Computed values

Within RPBE at r²SCAN's lattice, the Be_{Si}-O_{i} complex in 4H-silicon carbide (4H polytype, charge -1, Cs symmetry, local vibrational mode: the 3rd highest of 4, in a phonon gap) (remark: its lab check passed, but had no case like this) is found to have a harmonic wavenumber of 706 cm-1. An O atom (bonded to 4 In; 3.78 Å from the defect) (the lower in coupling of 2 such) at interstitial H (charge -1; as a hydroxyl; nearest metals In at 2.4 Å, In at 2.7 Å, In at 2.7 Å, In at 2.8 Å and Zn at 2.8 Å) in amorphous In-Zn-O with In:Zn = 2:1 was studied in r2SCAN (remark: such values missed their lab check; a learned potential made the glass; the structure isn't a minimum in HSE06; it may ionize in a larger cell; metals trap two of the electrons, and in HSE06 such forms are almost never as stable as charge +1), where its quadrupole coupling C_Q of ¹⁷O equals -1.53 MHz and its field-gradient asymmetry η equals 0.81. Within rev-vdW-DF2, the reaction Ru(C6H6)(chd)* + O* → Ru(cyclo[CCHCHCHCHCH])(chd)* + OH* on Ru(0001) precovered with 7.5 O per nm² (1.59 nm² cell, chd: 1,3-cyclohexadiene) (remark: a lower path, on which other bonds change too, may exist) is found to have a C-H distance in the transition state (breaking bond) of 1.40 Å, a H-O distance in the transition state (forming bond) of 1.29 Å, a magnitude of the transition state's imaginary frequency (rigid slab) of 1445 cm-1, a net Bader charge on the adsorbate in the transition state of -0.37 e and a zero-point correction to the forward barrier of -0.12 eV. Within PBEsol ΔSCF on r²SCAN geometries, a Hf atom (bonded to 6 O at 1.99 to 2.27 Å; 3.4 Å from the defect's centre; 3.5 Å into the monoclinic HfO2(010) from the electrode's outer plane) at La on Hf's site (2.8 Å into the monoclinic HfO2(010) from the electrode's outer plane) in a stack of monoclinic HfO2(010) between TiN(001) electrodes with 3.7 more O per nm² (remark: atoms' shifts narrowly missed their lab check; one small model of the interface; the oxide's binding energies are probably too high) is found to have a difference of the Hf 4f binding energy from that of gaseous HfF4 (the solid's counted from the Fermi level, and the gas's from the vacuum level) of -9.01 eV. H2O(ad) on a Rh(111) slab preloaded with 1.9 acac ligands per nm² (1.57 nm² cell, acac: acetylacetonate) was studied in optB88-vdW//rev-vdW-DF2 (remark: the same calculation in rev-vdW-DF2 missed its lab check on clean surfaces), where its adsorption energy (negative if bound) equals -0.84 eV. Within PBE0-D3(BJ) on r²SCAN+rVV10 geometries, one CO molecule in vitreous As2Se3 (at one supercell's bottleneck, with a closest O–As contact of 2.96 Å and its centre 1.31 Å from the nearest atom of the empty host) (remark: not checked against measurements; a learned potential made the glass; a lower path may be missing) is found to have a barrier to permeation (highest point of the easiest path through the glass, relative to the free gas) of 0.76 eV and a barrier to diffusion (highest point of the easiest path through the glass, relative to the lowest site) of 0.95 eV. Within r²SCAN on HSE06 geometries, the Mg_{Hf}-Cu_{i} complex in monoclinic hafnium oxide (P21/c) (charge 0, spin 1/2, about C1 symmetry, nucleus: Mg with 6 O at 2.01 to 2.33 Å and 1 Cu at 2.46 Å, part of the defect, 2.46 Å from the atom with the most spin) is found to have a quadrupole coupling eQVzz/h of ²⁵Mg of 4.92 MHz and a net spin on the atom (in its Voronoi cell) of -0.003 electrons. Within HISS, the Ge_{Ga}-N_{i} complex in hexagonal gallium nitride (net magnetization 1 μB (q = +1), 0 μB (q = 0)) (remark: from an extrapolated curve; such barriers missed their lab check, and real ones can be far lower) is found to have a classical capture barrier from the configuration-coordinate curves (hole capture at charge 0) of 0.49 eV.